First-principles data

formula  case  theory  result
third transition state in the aqueous cleavage of the Si-O bond of Si(OSiH₃)F₂-OSiH₃ (a cluster model of SiO₂) by acid hydrolysis with H₃O⁺  2 further explicit waters, etchant at 1 mol/L, associative path; at this point: Si-O breaks and H transfer  ωB97M-V/SMD//B3LYP-D4  Si–O(leaving group) Wiberg bond index 0.21; IAO net charge q(Si) of the central atom 2.03 e; q_IAO(leaving O) -0.84 e
second intermediate in the aqueous cleavage of the Si-O bond of Si(OH)3-OC(O)CH3 (a cluster model of deposited SiO2) by HF  3 further explicit waters, etchant at 1 mol/L, associative path; at this point: adduct  ωB97M-V/SMD//B3LYP-D4  Si–O(leaving group) Wiberg bond index 0.44; IAO net charge q(Si) of the central atom 1.94 e; q_IAO(leaving O) -0.66 e; Si-F Wiberg bond order (new bond) 0.52
intermediate in the aqueous cleavage of the Si-O bond of Si(OSiH3)(OH)F-OSiH3 (a cluster model of SiO2) by HO2⁻ (keeping its O-O bond)  3 further explicit waters, etchant at 1 mol/L, associative path; at this point: adduct  ωB97M-V/SMD//B3LYP-D4  Si–O(leaving group) Wiberg bond index 0.66; IAO net charge q(Si) of the central atom 1.89 e; q_IAO(leaving O) -1.02 e
second transition state in the aqueous cleavage of the Si-O bond of Si(C2H5)(CH3)2-OSiH3 (a cluster model of a silylated oxide or low-k film) by HF2⁻  3 further explicit waters, etchant at 1 mol/L, associative path; at this point: Si-O breaks and H transfer  ωB97M-V/SMD//B3LYP-D4  Si–O(leaving group) Wiberg bond index 0.21; IAO net charge q(Si) of the central atom 1.55 e; q_IAO(leaving O) -0.95 e
first transition state in the aqueous cleavage of the Si-O bond of SiF3-OH by H3PO4  3 further explicit waters, etchant at 1 mol/L, associative path; at this point: Si-O forms  ωB97M-V/SMD//B3LYP-D4  Wiberg bond index of the forming Si–O bond 0.23
fourth transition state in the aqueous cleavage of the Si-O bond of Si(OSiH3)3-OH (a cluster model of SiO2) by water (helped by ethylenediamine)  3 further explicit waters, etchant at 1 mol/L, associative path; at this point: Si-O breaks and H transfer  ωB97M-V/SMD//B3LYP-D4  Si–O(leaving group) Wiberg bond index 0.22; IAO net charge q(Si) of the central atom 1.87 e; q_IAO(leaving O) -0.76 e
the first intermediate in the aqueous cleavage of the Si-O bond of SiF3-OSi(OH)3 (a cluster model of SiO2) by water (helped by acetic acid)  3 further explicit waters, etchant at 1 mol/L, associative path; at this point: adduct  ωB97M-V/SMD//B3LYP-D4  Si–O(leaving group) Wiberg bond index 0.70; IAO net charge q(Si) of the central atom 2.05 e; q_IAO(leaving O) -1.03 e
first transition state in the aqueous cleavage of the Si-O bond of Si(CH2OH)(OH)2-OSiH3 (a cluster model of a low-k film or a silane's monolayer) by OH⁻  3 further explicit waters, etchant at 1 mol/L, associative path; at this point: Si-O forms and H transfer  ωB97M-V/SMD//B3LYP-D4  Si–O(leaving group) Wiberg bond index 0.64; IAO net charge q(Si) of the central atom 1.76 e; q_IAO(leaving O) -1.03 e; Wiberg bond index of the forming Si–O bond 0.21